Simulation summary

Ti₃Zr₅Se₈ (#8); PET-MAD-S 1.6 (machine-learned potential) (remark: doubtful: the cell and its end members may not have kept one structure); ΔE_mix vs. Pnma TiSe and Pnma ZrSe: 15.91 meV/atom